Calculated properties

NiPSe3 (space group C2/m), +3.6% biaxial strain in the (001) plane | rVV10 (remark: not the ground state) | magnetization M: 0.33 μB/atom
MgMnCo4Au2N2 (space group I4/mmm) | hybrid DFT (HSE06) | magnetization M: 1.09 μB/atom
Ta2VMnCo2 (space group C2/m) | DFT (PBEsol) | magnetization M: 0.15 μB/atom
BaCoPtP2 (space group I-4m2), in the BaCoNiP2 lattice | hybrid DFT (HSE06) | magnetization M: 0.34 μB/atom
MnRhCoSi (space group F-43m) | HISS | magnetization M: 1.31 μB/atom
Sc3TiIn4 (space group I4/mmm) | PBEsol+SOC | magnetization M: 0.18 μB/atom
PdFeOTe (space group P4/nmm), at 3 GPa | mBEEF (remark: doubtful: it relaxed to a cell whose proportions differ from the given one's by over 8%) | magnetization M: 1.08 μB/atom
Au2CrO2 (space group P-3m1), +1% (0001) biaxial strain, out-of-plane dimension fixed | DFT (PBEsol) (remark: doubtful: the k-mesh, or the interpolation on it, may be too coarse) | magnetization M: 0.54 μB/atom
Co2IrAl3 (space group P4/mmm) | DFT (LDA) | magnetization M: 0.00 μB/atom
TiV2S3Se3 (space group P3m1) | r2SCAN+SOC | magnetization M: 0.23 μB/atom
CoTaO3 (space group R-3), in the CoVO3 lattice | r2SCAN+rVV10 | magnetization M: 0.40 μB/atom
CrRh2Sn (space group I4/mmm), -2% uniaxial strain along [110] | DFT (PBEsol) | magnetization M: 0.00 μB/atom
CoCu5 (space group P4/mmm), uniaxial strain ∥ [001]: +1.5% | DFT (PBEsol) | magnetization M: 0.27 μB/atom
MnInAl2 (space group I4/mmm) | HISS | magnetization M: 1.00 μB/atom
BaIrPdO6 (space group P312), -2.4% biaxial strain in the (0001) plane, other dimensions held | DFT (PBEsol) | magnetization M: 0.30 μB/atom
In2MnZnF6 (space group Fm-3m) | DFT (PBEsol) | magnetization M: 0.50 μB/atom